DFT results

formula & system & method & remark & baseline mean ICOHP per surviving Mo–Mo back bond, prior to modification, surface Mo that goes on to bond 1 added H [eV] & mean ICOHP of the intact Mo–Mo back bonds after modification, for surface Mo bonded to 1 added H [eV] \\
\hline
H-covered Mo(100) at a coverage of 2.5 H atoms/nm², starting from the clean surface & 0.79 nm² surface cell & r2SCAN+rVV10 & from a provisional projection; r2SCAN+rVV10's magnetism here may be an artefact & -2.18 & -1.95 \\